According to HSE06 + SOC, electrons as charge carriers in rock-salt scandium mononitride in Fm-3m has a S (300 K, doping 1e+18 cm⁻³) of -453 μV K⁻¹, a S (300 K, doping 1e+19 cm⁻³) of -259 μV K⁻¹, a S (300 K, doping 1e+20 cm⁻³) of -97 μV K⁻¹ and a S (300 K, doping 1e+21 cm⁻³) of -24 μV K⁻¹. At the r2SCAN + SOC level, mobile holes (h⁺) in Au1 Nb1 O8 P2 in C2/m (remark: The undoped crystal's own electrons and holes change the coefficient by 10 μV/K or more up to 10¹⁹ per cm³ at 900 K, and the second set's often at heavier doping and lower temperature too. Those values hang on the gap, and on giving electrons and holes the same relaxation time. r2SCAN usually makes a gap too narrow. HSE06 gives these bands a gap of 2.25 eV; The holes are so heavy that they may hop rather than move in bands, which the calculation assumes) shows a S (300 K, doping 1e+18 cm⁻³) of 752 μV K⁻¹, a S (300 K, doping 1e+19 cm⁻³) of 554 μV K⁻¹, a S (300 K, doping 1e+20 cm⁻³) of 356 μV K⁻¹ and a S (300 K, doping 1e+21 cm⁻³) of 156 μV K⁻¹. At the HSE06 + SOC level, electrons in Na2PdP2O7 in C2/c (remark: The electrons are so heavy that they may hop rather than move in bands, which the calculation assumes) shows a S (300 K, doping 1e+18 cm⁻³) of -725 μV K⁻¹, a S (300 K, doping 1e+19 cm⁻³) of -527 μV K⁻¹, a S (300 K, doping 1e+20 cm⁻³) of -329 μV K⁻¹ and a S (300 K, doping 1e+21 cm⁻³) of -131 μV K⁻¹. At the r2SCAN + SOC level, mobile holes (h⁺) in double perovskite La2MgPtO6 shows a S (300 K, doping 1e+18 cm⁻³) of 606 μV K⁻¹, a S (300 K, doping 1e+19 cm⁻³) of 409 μV K⁻¹, a S (300 K, doping 1e+20 cm⁻³) of 219 μV K⁻¹ and a S (300 K, doping 1e+21 cm⁻³) of 75 μV K⁻¹. According to HSE06 + SOC, mobile holes (h⁺) in potassium hexafluoroniobate in P42/mcm (remark: The holes are so heavy that they may hop rather than move in bands, which the calculation assumes) has a S (300 K, doping 1e+18 cm⁻³) of 777 μV K⁻¹, a S (300 K, doping 1e+19 cm⁻³) of 579 μV K⁻¹, a S (300 K, doping 1e+20 cm⁻³) of 382 μV K⁻¹ and a S (300 K, doping 1e+21 cm⁻³) of 197 μV K⁻¹. According to r2SCAN + SOC, electrons as charge carriers in Ca1 Sc2 Se4 in P2/m (remark: The undoped crystal's own electrons and holes change the coefficient by 10 μV/K or more up to 10¹⁸ per cm³ at 900 K, and the second set's often at heavier doping and lower temperature too. Those values hang on the gap, and on giving electrons and holes the same relaxation time. r2SCAN usually makes a gap too narrow. HSE06 gives these bands a gap of 1.42 eV) has a S (300 K, doping 1e+18 cm⁻³) of -468 μV K⁻¹, a S (300 K, doping 1e+19 cm⁻³) of -275 μV K⁻¹, a S (300 K, doping 1e+20 cm⁻³) of -117 μV K⁻¹ and a S (300 K, doping 1e+21 cm⁻³) of -39 μV K⁻¹. According to HSE06 + SOC, electrons as charge carriers in In2 Se2 Te1 in I41md has a S (300 K, doping 1e+18 cm⁻³) of -288 μV K⁻¹, a S (300 K, doping 1e+19 cm⁻³) of -117 μV K⁻¹ and a S (300 K, doping 1e+20 cm⁻³) of -31 μV K⁻¹. According to HSE06 + SOC, mobile holes (h⁺) in CdC2O4·3H2O in P-1 (remark: The holes are so heavy that they may hop rather than move in bands, which the calculation assumes) has a S (300 K, doping 1e+18 cm⁻³) of 761 μV K⁻¹, a S (300 K, doping 1e+19 cm⁻³) of 563 μV K⁻¹, a S (300 K, doping 1e+20 cm⁻³) of 364 μV K⁻¹ and a S (300 K, doping 1e+21 cm⁻³) of 164 μV K⁻¹.